First-principles data

TiZr2S6 [C2/m]
functional: HSE06+D3(BJ)
computed energy band gap: 1.0 eV

ordered Mg0.5Zn0.5Se [P-4m2]
functional: PET-OMat-S (machine-learned potential)
V/N: 25 A^3/atom

RbK2I3 [P-3m1]
functional: mBEEF
computed lowest direct band-gap energy E_dir: 4.904 eV

Nb2Ti2CN3 [P2/m]
functional: SevenNet-0 (machine-learned potential)
shear modulus (VRH average): 113.1 GPa
Hill-averaged Young's modulus: 297.6 GPa
Poisson's ratio from the Hill-averaged bulk and shear moduli: 0.316
longitudinal sound velocity vl (polycrystalline): 7.937 km s⁻¹
polycrystalline transverse sound velocity: 4.117 km s⁻¹
Debye temperature (elastic): 627.7 K